Computed values

Within SCAN, TaNbW2 (Pm) is found to have a density of states within about 0.4 eV of the Fermi level of 0.643 states/eV per atom. ScIn2P2As (P-6m2) was studied in LDA, where its density of states within about 0.2 eV of the Fermi level equals 0.123 states/eV per atom. BN (Fmm2) (-2% uniaxial strain along [010]) was studied in LDA, where its energy relative to the unstrained cell equals 0.621 meV/atom, its uniaxial stress, positive in tension equals -0.703 GPa and its hole mass (harmonic mean over directions) equals 0.891 m_e. the silver manganese indium telluride AgMn2InTe4 (I-42m) was studied in GGA-PBEsol, where its largest spin moment on one atom equals 4.421 μB. the indium bismuth selenide InBiSe (P3m1) was studied in PBE+D3 (remark: doubtful: it includes the strain energy of another functional's geometry), where its formation energy equals -0.17 eV per atom. Mg2Cd2SeTe3 (C2) was studied in optB86b-vdW, where its mean electron effective mass equals 0.13 electron masses. Within r²SCAN, ScInAl2N4 (P4/mmm) is found to have a volume of 10.4 Å³ per atom. Within GGA-PBEsol, In2AlAs2Sb (Imm2) ((010)-plane biaxial strain: -2.4%) is found to have a lattice constant a of 4.196 Å, a lattice constant b of 4.411 Å, a lattice constant c of 17.84 Å, a density of 5.314 g/cm³, a mean distance to the nearest neighbour of 2.568 Å and a shortest distance from Sb to its first shell of neighbours of 2.632 Å. GaAlPSb (R3m) was studied in PET-OMAD-S (machine-learned potential), where its formation energy equals -0.19 eV per atom. Within PBE+D3(BJ), Al2SeS (P3m1) is found to have a density of 2.985 g/cm³, a mean distance to the nearest neighbour of 2.384 Å, a lattice constant a of 3.638 Å and a lattice constant c of 32.02 Å. the copper tungsten oxide CuW2O6 (Fm-3m) was studied in GGA-PBEsol, where its density of states within about 0.2 eV of the Fermi level equals 0.164 states/eV per atom. ordered Si0.5Ge0.5 (I-4m2) was studied in GGA-PBEsol, where its density of states within about 0.2 eV of the Fermi level equals 0.371 states/eV per atom and its mean Fermi velocity equals 13.41 10⁵ m/s.